DFT results

K₂HfHF₅ (space group No. 38) by SevenNet-l3i5 (machine-learned potential) (remark: doubtful: the cell and its end members may not have kept one structure) -> energy of mixing ΔE_mix (reference states: K₂HfH₆ and K₂HfF₆, both in space group P-62m) 13.97 meV/atom
K₂HfH₂F₄ (space group No. 38) by DFT-PBEsol (remark: doubtful: the cell and its end members may not have kept one structure) -> energy of mixing ΔE_mix (reference states: K₂HfH₆ and K₂HfF₆, both in space group P-62m) 6.791 meV/atom